Calculations on ordered HgSe0.8Te0.2 in R3m, No. 160 with Stillinger-Weber (force field) yield a volume of 29.2 Å³ per atom.

With PBEsol, we obtain for Ti3AuIn2 in P4/mmm, No. 123 (on the lattice of Sc3AuIn2) a density of states within about 0.2 eV of the Fermi level of 1.329 states/eV per atom, a spin polarisation near the Fermi level of -4.80 %, an elastic constant C11 of 30.53 GPa, an elastic constant C12 of -4.88 GPa, an elastic constant C13 of 32.87 GPa and an elastic constant C33 of 51.95 GPa.

Calculations on Hf3CdC2 in P6_3/mmc, No. 194 with PBEsol yield a volume of 15.5 Å³ per atom.

Calculations on NaLi2Ba3SbBi2 in Ima2, No. 46 with vdW-DF (remark: doubtful: it includes the strain energy of another functional's geometry) yield an energy relative to the Amm2 order of 2.061 meV/atom.

Calculations on Ru2AgCu3 in Amm2 (+1.5% uniaxial strain along [001]) with PET-OMat-S (machine-learned potential) yield a volume of 13.8 Å³ per atom.

With HSE06, we obtain for SnGe2STe2 in P-3m1, No. 164 (remark: doubtful: it includes the strain energy of another functional's geometry) an energy of formation of -0.08 eV per atom.

With rVV10, we obtain for C26H26Br2N2O3 in P-1, No. 2 a theoretical band gap of 1.02 eV.

With MVS, we obtain for GaS in P6_3/mmc, No. 194 (started as wurtzite) a mean Fermi velocity of 6.597 10⁵ m/s.

Calculations on Ta3AgAu in Fmm2, No. 42 (I4mm order) with r2SCAN yield a density of states within about 0.4 eV of the Fermi level of 0.558 states/eV per atom.

With vdW-DF-C09, we obtain for NiCoSi in P4/nmm, No. 129 a density of states within about 0.2 eV of the Fermi level of 1.030 states/eV per atom and a largest spin moment on one atom of 0.000 μB.

With rVV10, we obtain for C42H24N16Te2 in P-1, No. 2 a volume of 11.9 Å³ per atom.

With HSE06, we obtain for BaCuSi in P6_3/mmc, No. 194 a theoretical band gap of 0.00 eV.